W₂Ta₂Si₇Ge (I4mm)
functional: MS-PBEl
density of states within about 0.4 eV of the Fermi level: 0.224 states/eV per atom